| Compound | Symmetry | Method | Result |
|---|---|---|---|
| Ac2SnTe4Se3 | Cmcm | r²SCAN+rVV10 | energy width of the hyperbolic regime 1.47 eV; CIELAB chroma 7; color coordinate L* 71; a* (redness/greenness) -7; color coordinate b* 0.00; plasma energy (minimum over polarisation directions) 0.10 eV |
| BaIrIn2Pb2 | Pmma, #51 | r2SCAN | energy width of the hyperbolic regime 0.00 eV; CIELAB chroma 3; color coordinate L* 80; a* (redness/greenness) -1; color coordinate b* 3; plasma energy (minimum over polarisation directions) 2.17 eV |
| SrCa2In2Ge | Cmcm | r2SCAN | energy width of the hyperbolic regime 0.57 eV; CIELAB chroma 1; color coordinate L* 74; a* (redness/greenness) 1; color coordinate b* -1; plasma energy (minimum over polarisation directions) 1.34 eV |
| SnSbTe | P-3m1, #164 | r2SCAN | energy width of the hyperbolic regime 0.00 eV; CIELAB chroma 2; color coordinate L* 80; a* (redness/greenness) -1; color coordinate b* -2; solar absorptance of a flat surface 45 % |
| Ca4In2N | Cmmm, #65 | r²SCAN+rVV10 | energy width of the hyperbolic regime 0.19 eV; CIELAB chroma 3; color coordinate L* 74; a* (redness/greenness) -1; color coordinate b* 3; plasma energy (minimum over polarisation directions) 1.96 eV |
| Ca4MgTl5 | P4/mmm, #123 | r2SCAN | energy width of the hyperbolic regime 0.00 eV; CIELAB chroma 17; color coordinate L* 85; a* (redness/greenness) 6; color coordinate b* 16; plasma energy (minimum over polarisation directions) 5.80 eV |
| Sc2HfSe4 | C2/m, #12 | r²SCAN+rVV10 | energy width of the hyperbolic regime 0.00 eV; CIELAB chroma 14; color coordinate L* 51; a* (redness/greenness) 7; color coordinate b* -13; solar absorptance of a flat surface 64 % |
| Heusler Pd2TiSn | Fm-3m, #225 | r2SCAN | energy width of the hyperbolic regime 0.00 eV; CIELAB chroma 7; color coordinate L* 75; a* (redness/greenness) -5; color coordinate b* 5; plasma energy (minimum over polarisation directions) 3.75 eV |
| Hf3Hg2B4 | P-6m2, #187 | r²SCAN+rVV10 | energy width of the hyperbolic regime 0.00 eV; CIELAB chroma 3; color coordinate L* 78; a* (redness/greenness) 0.00; color coordinate b* 3; plasma energy (minimum over polarisation directions) 1.61 eV |
| Y2PtZn | Fm-3m, #225 | r2SCAN | energy width of the hyperbolic regime 0.00 eV; CIELAB chroma 17; color coordinate L* 67; a* (redness/greenness) 13; color coordinate b* 11; plasma energy (minimum over polarisation directions) 4.13 eV |
| CaPdCd2 | Cmcm, #63 | r2SCAN | energy width of the hyperbolic regime 0.00 eV; CIELAB chroma 18; color coordinate L* 87; a* (redness/greenness) -1; color coordinate b* 18; plasma energy (minimum over polarisation directions) 4.22 eV |
| RhPdGa | Pnma, #62 | r2SCAN | energy width of the hyperbolic regime 0.00 eV; CIELAB chroma 5; color coordinate L* 82; a* (redness/greenness) 1; color coordinate b* 5; plasma energy (minimum over polarisation directions) 3.02 eV |
| Ba2Pd2Ge | Fdd2, #43 | r2SCAN | energy width of the hyperbolic regime 0.00 eV; CIELAB chroma 9; color coordinate L* 75; a* (redness/greenness) 5; color coordinate b* 8; solar absorptance of a flat surface 48 % |
| Lu2Au | Pnma, #62 | r2SCAN | energy width of the hyperbolic regime 0.00 eV; CIELAB chroma 5; color coordinate L* 77; a* (redness/greenness) -2; color coordinate b* 5; plasma energy (minimum over polarisation directions) 1.81 eV |
| CaIn2Sn | I4/mmm, #139 | r2SCAN | energy width of the hyperbolic regime 0.00 eV; CIELAB chroma 3; color coordinate L* 89; a* (redness/greenness) 1; color coordinate b* -2; plasma energy (minimum over polarisation directions) 6.41 eV |
| Li3MgF2 | R-3m, #166 | r²SCAN+rVV10 | energy width of the hyperbolic regime 3.24 eV; CIELAB chroma 2; color coordinate L* 79; a* (redness/greenness) 1; color coordinate b* -2; plasma energy (minimum over polarisation directions) 0.98 eV |